Computed values

Te2Zr in R-3m, No. 166 by HSEsol => near-Fermi-level density of states (DOS, window half-width ≈ 0.2 eV) 0.157 states/eV per atom, average vF 4.452 10⁵ m/s
SrLaAgCu in F-43m by PET-OMat-S (machine-learned potential) => polycrystalline longitudinal sound velocity 3.327 km/s, vt (polycrystal) 1.776 km/s, Debye characteristic temperature from elastic data 196.8 K